Calculated properties

Q: What does r2SCAN+U give for BaNi(SO4)2(100) surface in C2/m (terminated by O over O, from the bulk band edges)?
A: The electron affinity is 3.59 eV.

Task: estimate the DFT (r2SCAN) result for YAlGeO5(100) surface in Pbam (terminated by a half layer of Al2O2 over 2 O).
Answer: surface energy 1.89 J/m²

Task: estimate the DFT (r2SCAN) result for Sr2SnS5(041) surface in P21212 (terminated by 2 S (out of SnS5) over Sr4S3, 2 S, SnS3 (out of SnS5) and Sn).
Answer: surface energy 0.45 J/m²

Task: estimate the r2SCAN+rVV10 with HSE06 band edges result for Ba-site K (K_Ba) in Ba2YGaTe5 in Cmc21 (Wyckoff site 4a, x = 0, y = 0.13, z = 0.36) (remark: further charges may be stable).
Answer: transition level above valence band (0/-1) 0.19 eV and transition level below conduction band (0/-1) 0.89 eV